Computed values

- the reaction Zr(CH2)(CH3)* → Zr(CH3)* + CH2* on Si-terminated ZrSi2(021) (axes c < a < b): harmonic transition-state theory on rev-vdW-DF2 (remark: this method missed its lab check on barriers; the barrier may be too low, as DFT didn't follow the whole path) log10 of the forward rate constant in s⁻¹ (200 °C) 0.3, log10 of the forward rate constant in s⁻¹ (300 °C) 2.5, log10 of the forward rate constant in s⁻¹ (400 °C) 4.0, log10 of the backward rate constant in s⁻¹ (300 °C, per site at unit coverages) 5.1